Calculated properties

Formula & Space group & Functional & Unscreened free-electron (Drude) plasma energy [eV] & Lowest bare plasma energy over all polarisations [eV] & Lowest plasmon frequency [eV] & Spectral width of the transmission window above the plasmon [eV] & Solar absorptivity of the opaque material [%] & Visible light transmittance of a 10 nm film [%] \\
\hline
Nb3SrS6 & P63/mcm, No. 193 & DFT-r2SCAN & 2.00 & 0.64 & 0.76 & 1.13 & 71 & 46 \\